Calculations on Al8 Co1 Cu4 Rh3 (Imm2) with r2SCAN yield a mean distance from Co to its 14 nearest neighbours of 2.716 Å.
Calculations on Co2 Fe2 Mo1 (P1̄) with r2SCAN yield a mean distance from Co to its 14 nearest neighbours of 2.678 Å.